Calculated properties

Task: estimate the PBEsol+DMFT result for CdMnAu2 [Fm-3m].
Answer: largest paramagnetic-state d-shell local moment at long times 3.756 μ_B and max. d-shell μ_inst 3.842 μ_B

Q: What does r²SCAN give for MoPd5Si4 [P4/mmm] (remark: without LO-TO splitting)?
A: The highest-frequency Γ mode without LO–TO splitting is 303 1/cm.